Computed values

| Crystal | Theory | Remark | Result |
|---|---|---|---|
| Al(N(CH3)2)2Cl on Al-terminated RuAl(100) | rev-vdW-DF2 | - | nearest-neighbour Al_ads–Ru_surf distance 2.59 angstrom; d_min(Al_ads-Al_surf) 2.66 angstrom; nearest-neighbour N_ads–Al_surf distance 2.03 angstrom; d(Al–N) in the adsorbate 1.98 angstrom; longest carbon-nitrogen bond length in the adsorbate 1.48 angstrom; d(Al–Cl) in the adsorbate 2.20 angstrom |
| Al(CH3)3Cl adsorbate on Ru(0001) | rev-vdW-DF2 | a bond is so stretched that an adsorbate may be little more than its pieces; some starts fell apart, so it may be short-lived | nearest-neighbour Al_ads–Ru_surf distance 2.52 angstrom; nearest-neighbour C_ads–Ru_surf distance 2.20 angstrom; nearest-neighbour H_ads–Ru_surf distance 1.87 angstrom; nearest-neighbour Cl_ads–Ru_surf distance 2.50 angstrom; d(C–H) in the adsorbate 1.18 angstrom; d(Al–C) in the adsorbate 1.96 angstrom |